Simulation summary

InGaAl2Se6 (space group Cm) was studied in r2SCAN+D3(BJ), where its cell volume per atom equals 24 Å³ per atom.
MgZrSc5Sn (space group Amm2) was studied in PBEsol, where its theoretical band gap Eg equals 0.0 eV.
Sn substituting for Al in Nb4AlC3 (space group P63/mmc) (25% Sn) was studied in r2SCAN, where its length of lattice vector a equals 3.154 Å, its length of lattice vector c equals 24.35 Å, its mean distance between the dopant and its 12 nearest neighbours equals 3.090 Å and its ΔV/V (per-atom volumes) equals 1.073 %.
Substitutional Ag on the Ti site in anti-CdI2-type dititanium oxide (space group P-3m1) (1 in 18) was studied in r2SCAN, where its DOS within ~0.4 eV of EF equals 0.457 states/eV per atom.